Simulation summary

compound & symmetry & system & functional & remark & result \\
\hline
HfCoAl2 & Cmcm & (001) surface, 16.5 Å film & HISS & - & workfunction 4.0 eV \\
orthorhombic RbKMn$_2$Cl$_6$ & Cmmm & - & r2SCAN+rVV10 & - & net magnetic moment μ 1.0 μ_B/atom \\
Li6CuB4O10 & P1 & - & r2SCAN & - & highest spin magnetic moment among all atomic sites 0.680 μ_B \\
LaScRhSi2 & I-4m2 & (100) surface, 8.3 Å film & LDA & doubtful: it includes the strain energy of another functional's geometry & surface energy 1.7 J/m^2 \\
tetragonal PdTl$_2$ & I4/mcm & (1 0 1) face, 10.9 Å thin film & PBEsol & doubtful & N(E) within ~0.2 eV of E$_F$ 0.496 states/eV per atom \\
Y$_4$Ga$_2$N & - & (001) thin film, ≈15-Å-thick layer, indices in the ordered crystal's lattice basis & PBEsol+SOC & - & workfunction 2.9 eV \\
orthorhombic Au$_{13}$Cu$_3$ & Amm2 & Hg incorporated on the Au sublattice (Hg$_{Au}$) (site 4 of 7), site fraction 1/26 & PBEsol & - & N(E) within ~0.4 eV of E$_F$ 0.282 states/eV per atom \\
MgZr2As2 & P4/mbm & - & SG4 & - & N(E) within ~0.2 eV of E$_F$ 0.529 states/eV per atom \\